First-principles data

* Ba2NaSr (P4mm): OFR2 electronic DOS in a window of about ±0.2 eV centered on the Fermi energy 1.367 states/eV per atom, mean Fermi speed 2.076 10⁵ m/s
* IrLu2MgO6 (R-3): HSE06 (remark: doubtful) calculated band gap 1.52 eV